DFT results

compound & symmetry & case & theory & remark & result \\
\hline
Mn single atom on suspended monolayer h-BN containing a four-atom vacancy cluster (N + 3 nearest neighbours) & - & where the atom settles on the sheet & r2SCAN+rVV10 & - & electrons lost by Mn according to Bader charge analysis 1.53 e; Mn magnetic moment (Hirshfeld) 3.89 μ_B; N↑ − N↓ 3 μ_B; shortest Mn-N distance 1.80 Å; shortest Mn-B distance 2.36 Å \\
Pt & Fm-3m & Mn on Pt's site at the coherent twin boundary on (111) & r²SCAN & - & Bader charge of Mn at the site nearest the fault plane 1.12 e; distance between manganese and its closest atom, for Mn on the site nearest the fault plane 2.762 Å; Bader charge of Mn far from the fault 1.13 e; shortest bond length of Mn in the bulk-like region away from the fault 2.751 Å; relaxation volume Ω$_{rel}$ in the bulk-like region distant from the fault -1.1 Å^3 \\
Mn single atom + V_Se(top) in free-standing 1T-HfSe$_{2}$ monolayer & - & adsorption geometry, approach from the underside & r2SCAN+rVV10 & - & electrons lost by Mn according to Bader charge analysis 0.37 e; shortest Mn-Se distance 2.35 Å; shortest Mn-Hf distance 2.84 Å \\
cubic cobalt disilicide & Fm$\bar{3}$m & Mn$_{i}$ migration & r²SCAN & - & net Bader charge of the Mn atom in the transition state 0.28 e; m_Mn at the TS 2.80 μ_B; transition-state relaxation volume 12.8 Å^3; shortest Mn-Si interatomic distance at the saddle point 2.26 Å; shortest Mn-Co interatomic distance at the saddle point 2.84 Å \\
Ta2N & P-31m & Mn on Ta's site & r²SCAN & - & QTAIM atomic charge q(Mn) 0.67 e; magnetic moment on the Mn atom 3.58 μ_B; relaxation volume -1.8 Å^3; minimum Mn-N distance 2.19 Å \\
orthorhombic nickel monosilicide & Pnma & Mn$_{i}$ migration, cell setting with b < a < c & r²SCAN & - & QTAIM charge of Mn in the ground-state configuration 0.14 e; m_Mn, lowest-energy state 1.57 μ_B; relaxation volume in the lowest-energy state 14.4 Å^3; shortest Mn–Si interatomic distance in the most stable configuration 2.31 Å; shortest Mn–Ni interatomic distance in the most stable configuration 2.48 Å \\
one Mn atom on free-standing monolayer 1H-WS2 with a vacancy of one W and all its six S neighbours & - & where it lands & r2SCAN+rVV10 & - & electrons lost by Mn according to Bader charge analysis 0.60 e; Mn magnetic moment (Hirshfeld) 4.36 μ_B; N↑ − N↓ 1 μ_B; shortest Mn-W distance 3.00 Å \\
one Mn atom on free-standing monolayer 1H-TaS2 with O in place of one S of the upper face & - & where it lands from above & rev-vdW-DF2 & - & electrons lost by Mn according to Bader charge analysis 1.00 e; shortest Mn-O distance 1.93 Å; shortest Mn-S distance 2.25 Å; shortest Mn-Ta distance 2.82 Å \\
cubic hafnium nitride & Fm$\bar{3}$m & Mn$_{i}$ migration & r²SCAN & - & net Bader charge of the Mn atom in the transition state 0.53 e; m_Mn at the TS 1.73 μ_B; transition-state relaxation volume 17.0 Å^3; shortest Mn-N interatomic distance at the saddle point 1.97 Å; shortest Mn-Hf interatomic distance at the saddle point 2.22 Å \\
hexagonal zinc oxide & P6$_{3}$mc & substitutional Mn on the Zn site at the (11$\bar{2}$0) prismatic stacking fault, shift vector 1/2[1$\bar{1}$01], supercell charge 0 & r²SCAN & - & Bader charge of Mn at the site nearest the fault plane 1.43 e; distance between manganese and its closest atom, for Mn on the site nearest the fault plane 1.989 Å; Bader charge of Mn far from the fault 1.43 e; shortest bond length of Mn in the bulk-like region away from the fault 2.032 Å; relaxation volume Ω$_{rel}$ in the bulk-like region distant from the fault 2.7 Å^3 \\
cubic cadmium telluride & F$\bar{4}$3m & Mn solute atom at an Cd lattice site, coherent TB on (111),, rotational twin, charge state 0 & r²SCAN & - & Bader charge of Mn at the site nearest the fault plane 0.99 e; distance between manganese and its closest atom, for Mn on the site nearest the fault plane 2.753 Å; Bader charge of Mn far from the fault 0.99 e; shortest bond length of Mn in the bulk-like region away from the fault 2.751 Å; relaxation volume Ω$_{rel}$ in the bulk-like region distant from the fault -7.6 Å^3 \\
orthorhombic titanium disilicide & Fddd & Mn$_{i}$ migration, c > b > a & r²SCAN & - & net Bader charge of the Mn atom in the transition state -0.20 e; m_Mn at the TS 2.26 μ_B; transition-state relaxation volume 18.7 Å^3; shortest Mn-Si interatomic distance at the saddle point 2.22 Å; shortest Mn-Ti interatomic distance at the saddle point 2.45 Å \\
cubic ruthenium aluminide & Pm$\bar{3}$m & substitutional Mn on the Ru sublattice at an anti-phase boundary on (112), 1/2[11$\bar{1}$] shift, after a sideways translation away from the ideal geometry & r²SCAN & - & Bader charge of Mn at the site nearest the fault plane 0.27 e; distance between manganese and its closest atom, for Mn on the site nearest the fault plane 2.496 Å; Bader charge of Mn far from the fault 0.10 e; shortest bond length of Mn in the bulk-like region away from the fault 2.655 Å; relaxation volume Ω$_{rel}$ in the bulk-like region distant from the fault 1.5 Å^3 \\
cubic tungsten mononitride & Pm$\bar{3}$m & Mn$_{i}$ migration & r²SCAN & - & net Bader charge of the Mn atom in the transition state 1.02 e; m_Mn at the TS 1.72 μ_B; transition-state relaxation volume 10.0 Å^3; shortest Mn-N interatomic distance at the saddle point 1.99 Å \\
cubic titanium carbide & Fm$\bar{3}$m & Mn substitutional on C & r²SCAN & - & QTAIM atomic charge q(Mn) -0.21 e; magnetic moment on the Mn atom 2.41 μ_B; relaxation volume 11.2 Å^3; minimum Mn-Ti distance 2.15 Å; minimum Mn-C distance 2.27 Å \\
one Mn atom on free-standing graphene with a 21.8° tilt boundary of pentagons and heptagons & - & where it lands & r2SCAN+rVV10 & - & electrons lost by Mn according to Bader charge analysis 0.67 e; shortest Mn-C distance 2.38 Å \\
Mn single atom + V_S(top) in free-standing 1T-TiS$_{2}$ monolayer & - & where the adatom comes to rest after approaching the upper face & r2SCAN+rVV10 & - & electrons lost by Mn according to Bader charge analysis 1.13 e; Mn magnetic moment (Hirshfeld) 4.17 μ_B; N↑ − N↓ 1 μ_B; shortest Mn-S distance 2.26 Å; shortest Mn-Ti distance 2.92 Å \\
Mn atom inserted into amorphous SiO$_{2}$ & - & charge state +1, averaged over cells & r²SCAN & a learned potential made the glass & Bader charge of Mn at the transition state of migration 0.97 e; total magnetization at the diffusion saddle point 6 μ_B; NN distance of Mn (migration transition state, TS) 2.30 Å; elastic strain energy of the glass network at the migration transition state 0.52 eV \\
hexagonal tungsten carbide & P$\bar{6}$m2 & Mn substitutional on W & r²SCAN & - & QTAIM atomic charge q(Mn) 0.90 e; magnetic moment on the Mn atom 0.0 μ_B; relaxation volume -4.2 Å^3; minimum Mn-C distance 2.16 Å; minimum Mn-W distance 2.81 Å \\
AlSb & F-43m & Mn on Al's site at the intrinsic stacking fault on (111), charge -1 & r²SCAN & - & Bader charge of Mn at the site nearest the fault plane 0.80 e; distance between manganese and its closest atom, for Mn on the site nearest the fault plane 2.71 Å; Bader charge of Mn far from the fault 0.80 e; shortest bond length of Mn in the bulk-like region away from the fault 2.702 Å \\